DFT results

crystal & symmetry & case & method & volume [Å³/atom] \\
\hline
InAlP2 & P3m1 & -1.5% biaxial strain in the (0001) plane & PBEsol & 22.3 \\